Simulation summary

Task: estimate the ωB97M-V//ωB97X-D3(BJ) result for the gas-phase ion-pair formation e⁻ + BMe2(hfac) → BMe(hfac)⁺ + CH3⁻ + e⁻ (hfac: hexafluoroacetylacetonato) (remark: not checked against measurements).
Answer: thermodynamic threshold (T = 0 K) 9.20 eV

Task: estimate the r2SCAN result for oxygen-site fluorine complexed with zinc-site sodium (F_O–Na_Zn) in wurtzite zinc oxide in P6₃mc (charge 0, Cs symmetry, atom: the defect's Na, with 3 O and 1 F as neighbours).
Answer: ωE (stiffest axis, all other atoms clamped) 291 1/cm, middle principal Einstein frequency of the atom with the rest of the lattice held fixed 276 1/cm and Einstein wavenumber along the softest principal axis (all other atoms fixed) 258 1/cm

Q: What does r²SCAN ΔSCF on r²SCAN+rVV10 geometries give for a Si atom (in C3H9Si; bonded to 3 C, and to O of the surface) of reacted SiMe3Cl (split into C3H9Si (on O) and Cl (on Ga)) on hydroxyl-terminated beta-Ga₂O₃ (010) surface carrying 5.8 OH/nm² at terminal sites and 5.8 OH/nm² at bridging sites (at a coverage of 0.73/nm²) (remark: not checked against measurements; other products may be lower)?
A: The ΔEB(Si 2p3/2) relative to Si bound to one Cl and 3 C in gaseous (CH3)3SiCl is -0.54 eV, the initial state contribution to the Si 2p3/2 XPS shift relative to Si bonded to 3 C and Cl in SiMe3Cl vapour is 0.23 eV and the final-state contribution to the Si 2p3/2 core-level shift vs. Si bonded to 3 C and Cl in gas-phase SiMe3Cl is -0.77 eV.

Q: What does LAK with a full core hole on r²SCAN geometries give for an O atom (of a hydroxyl; neighbours Ga at 2.01 Å (which has 5 O), Ga at 2.12 Å (6 O), In at 2.26 Å (5 O); H at 0.989 Å; 0.99 Å from the defect) at interstitial H (charge +1; as a hydroxyl; nearest metals Ga at 2.4 Å, Ga at 2.5 Å, Ga at 2.6 Å, Ga at 2.6 Å and In at 2.7 Å) in non-crystalline In–Ga–Zn oxide with [In]:[Ga]:[Zn] = 1:4:1 (broadened by 1 eV, energy scale aligned to the experimental peak of ZnO) (remark: such values missed their lab check; a learned potential made the glass)?
A: The oxygen K-edge XAS onset (0.25 Mb cross-section threshold) is 534.00 eV, the O K-edge XAS centroid (528–548 eV) is 539.79 eV, the position of the 1st of 3 absorption peaks at the O K edge is 536.9 eV, the absorption peak position E_peak at the O K edge (peak 2 of 3) is 540.9 eV and the O K-edge absorption peak energy (3rd of 3 peaks) is 543.2 eV.